DFT results

With hybrid DFT (HSE06), we obtain for Sr2Ga2O5 (Pbca) an ion-clamped dielectric constant of 3.19, a lowest optical phonon frequency at Γ of 63 cm^-1 and a highest zone-centre phonon wavenumber with the longitudinal-optical (LO) correction of 764 cm^-1.
Calculations on Zn3BeS4 (R3m) with r2SCANh yield an ion-clamped dielectric constant of 5.10, a lowest optical phonon frequency at Γ of 61 cm^-1 and a highest zone-centre phonon wavenumber with the longitudinal-optical (LO) correction of 628 cm^-1.
Calculations on Ag2CuAsS4 (Pmn21) with DFT (r2SCAN) yield an ion-clamped dielectric constant of 9.41, a lowest optical phonon frequency at Γ of 33 cm^-1, a highest zone-centre phonon wavenumber with the longitudinal-optical (LO) correction of 381 cm^-1 and an average frequency ω_avg of the polar lattice vibrations of 118 cm^-1.
Calculations on BaIn2O4 (Pnma) with DFT (r2SCAN) yield an ion-clamped dielectric constant of 4.42.
With HSE06, on the structure from r2SCAN+rVV10, we obtain for BaFeF4 (Cmc21) an ion-clamped dielectric constant of 2.40.
With DFT (r2SCAN), we obtain for ScGaO3 (P63cm) an ion-clamped dielectric constant of 4.17, a lowest optical phonon frequency of 115 cm^-1, a highest zone-centre phonon wavenumber with the longitudinal-optical (LO) correction of 734 cm^-1 and a Pekar factor 1/ε_∞ − 1/ε_0 of 0.1724.
Calculations on ZnBeTe2 (I-42d) with HSEsol yield an ion-clamped dielectric constant of 7.22, a lowest optical phonon frequency at Γ of 70 cm^-1 and a highest zone-centre phonon wavenumber with the longitudinal-optical (LO) correction of 487 cm^-1.
Calculations on La3GaO6 (Cmc21) with r2SCANh yield an ion-clamped dielectric constant of 3.84, a lowest optical phonon frequency at Γ of 66 cm^-1 and a highest zone-centre phonon wavenumber with the longitudinal-optical (LO) correction of 655 cm^-1.
With r2SCANh, we obtain for Bi3InO6 (Cmc21) an ion-clamped dielectric constant of 5.37, a lowest optical phonon frequency at Γ of -113 cm^-1 and a highest zone-centre phonon wavenumber with the longitudinal-optical (LO) correction of 641 cm^-1.
With hybrid DFT (HSE06), we obtain for CaGeTe2 (Pm) an ion-clamped dielectric constant of 11.45, a lowest optical phonon frequency at Γ of 49 cm^-1 and a highest zone-centre phonon wavenumber with the longitudinal-optical (LO) correction of 204 cm^-1.
Calculations on PbTi2O6 (C2/m) with r2SCANh yield an ion-clamped dielectric constant of 5.84, a lowest optical phonon frequency at Γ of 104 cm^-1 and a highest zone-centre phonon wavenumber with the longitudinal-optical (LO) correction of 838 cm^-1.
With DFT (r2SCAN), we obtain for V2Sb24O41 (P222) an ion-clamped dielectric constant of 5.56, a lowest optical phonon frequency at Γ of -137 cm^-1 and a highest zone-centre phonon wavenumber with the longitudinal-optical (LO) correction of 819 cm^-1.